{"compound": "gas-phase reaction RuCp(dmpd) + H2 → RuCpH + Hdmpd", "system": "dmpd: 2,4-dimethylpentadienyl", "method": "PBE0-D3(BJ)", "remark": "not checked against measurements; the saddle lies below the separated products; oxidative addition wasn't searched", "enthalpy of activation at 298 K (one step, relative to separated reactants) [kJ/mol]": 170.3, "ΔS_act at 298 K, 1 bar (one step, reactants at infinite separation) [J/(mol K)]": -113}
{"compound": "gas-phase reaction Y(OtBu)3 + H2O → Y(OH)(OtBu)2 + tBuOH", "method": "ωB97M(2)//PBE0-D3(BJ)", "remark": "not checked against measurements; the saddle lies below the separated products; the reactants first form a complex; the barrier from the reactants' complex may be much higher", "enthalpy of activation at 298 K (one step, relative to separated reactants) [kJ/mol]": -79.5}
{"compound": "gas-phase oxygen atom transfer (OAT) reaction of MoO₂Cl₂ with CO forming MoOCl₂ and CO₂", "method": "ωB97M-V//ωB97X-D3(BJ)", "remark": "this method missed its lab check on activation energies", "activation enthalpy at 298 K relative to the separated reactants on the singlet surface [kJ/mol]": 130.6}
{"compound": "gas-phase reaction MoO2(acac)2 + H2 → MoO2H(acac) + Hacac", "system": "acac: acetylacetonato", "method": "r²SCAN-D4//PBE0-D3(BJ)", "remark": "not checked against measurements", "enthalpy of activation at 298 K (one step, relative to separated reactants) [kJ/mol]": 142.7}
{"compound": "the gas-phase reaction TiCp2Me2 + H2O → TiCpMe2(OH) + CpH", "method": "r²SCAN-D4//PBE0-D3(BJ)", "remark": "not checked against measurements; the barrier from the reactants' complex may be much higher", "enthalpy of activation at 298 K (one step, relative to separated reactants) [kJ/mol]": 74.7}
{"compound": "gas-phase reaction Ru(C2H5)Cp(CO)2 → RuHCp(CO)2 + C2H4", "method": "CCSD(T)//PBE0-D3(BJ)", "remark": "the same calculation in ωB97M-V missed its lab check on main-group barriers; a bond opens before this saddle, over an unknown barrier", "enthalpy of activation at 298 K for a single step [kJ/mol]": 197.9}
{"compound": "gas-phase reaction Hf(CH3)2Cp2 + Si(OH)2(OSiH3)2 → Hf(OSi(OH)(OSiH3)2)(CH3)2Cp + CpH", "system": "second reactant: a molecular model of a geminal silanol; surface modeled: silica", "method": "PBE0-D3(BJ)//ωB97X-D3(BJ)", "remark": "not checked against measurements; part of the path wasn't followed, so the barrier may be higher", "activation enthalpy at 298 K relative to the separated reactants on the singlet surface [kJ/mol]": 46.4}
{"compound": "H + SiH₂I₂ → HI + SiH₂I (abstraction, gas phase)", "method": "ωB97M-V//ωB97X-D3(BJ)", "remark": "this method missed its lab check on activation energies", "enthalpic barrier at 298 K from infinitely separated reactants along the doublet reaction path [kJ/mol]": 22.7}
{"compound": "gas-phase reaction SiH2(NEt2)2 + NH3 → SiH(NH2)(NEt2)2 + H2", "method": "PBE0-D3(BJ)", "remark": "not checked against measurements; the barrier from the reactants' complex may be much higher", "enthalpy of activation at 298 K (one step, relative to separated reactants) [kJ/mol]": 124.1, "ΔS_act at 298 K, 1 bar (one step, reactants at infinite separation) [J/(mol K)]": -175}
{"compound": "gas-phase protolysis Cu(acac)2 + N2H4 → Cu(NH2NH)(acac) + Hacac", "system": "Hacac: acetylacetone (enol), acac: acetylacetonate", "method": "PBE0-D3(BJ)//ωB97X-D3(BJ)", "remark": "the same calculation in ωB97M-V missed its lab check on activation energies; the saddle lies below the separated products", "enthalpic barrier at 298 K from infinitely separated reactants along the doublet reaction path [kJ/mol]": 43.0}
{"compound": "gas-phase oxygen transfer Ir(acac)(CO) + N2O → IrO(acac)(CO) + N2", "system": "acac: acetylacetonate", "method": "r²SCAN-D4//ωB97X-D3(BJ)", "remark": "the same calculation in ωB97M-V missed its lab check on activation energies; strong spin-orbit coupling is left out", "activation enthalpy at 298 K relative to the separated reactants on the triplet surface [kJ/mol]": 53.5}
{"compound": "gas-phase protolysis Si(CH3)3(N(CH3)2) + HCl → SiCl(CH3)2(N(CH3)2) + CH4", "method": "PW6B95-D3(BJ)//ωB97X-D3(BJ)", "remark": "the same calculation in ωB97M-V missed its lab check on activation energies", "activation enthalpy at 298 K relative to the separated reactants on the singlet surface [kJ/mol]": 116.0}
{"compound": "gas-phase reaction RhCl3 + SiH4 → RhHCl2 + SiH3Cl", "method": "CCSD(T)//PBE0-D3(BJ)", "remark": "not checked against measurements; a ground state's spin is unsure; the reactants first form a complex; the products need a change of spin; a lower saddle may have been missed; oxidative addition wasn't searched", "enthalpy of activation at 298 K (one step, relative to separated reactants) [kJ/mol]": -67.9}
{"compound": "the gas-phase abstraction ZnCl2 + CH3 → ZnCl + CH3Cl", "method": "PW6B95-D3(BJ)//ωB97X-D3(BJ)", "remark": "the same calculation in ωB97M-V missed its lab check on activation energies", "enthalpic barrier at 298 K from infinitely separated reactants along the doublet reaction path [kJ/mol]": 79.2}
{"compound": "gas-phase reaction Nb((CH3)3CN)(N(CH3)2)3 → Nb((CH3)3CN)(CH3NCH2)(N(CH3)2) + HN(CH3)2", "method": "r²SCAN+rVV10//PBE0-D3(BJ)", "remark": "the same calculation in ωB97M-V missed its lab check on main-group barriers; the saddle lies below the separated products", "enthalpy of activation at 298 K for a single step [kJ/mol]": 135.0}
{"compound": "gas-phase protolysis RuCp2 + HI → RuCpI + CpH", "method": "r²SCAN-D4//ωB97X-D3(BJ)", "remark": "the same calculation in ωB97M-V missed its lab check on activation energies; the saddle lies below the separated products", "activation enthalpy at 298 K relative to the separated reactants on the singlet surface [kJ/mol]": 99.8}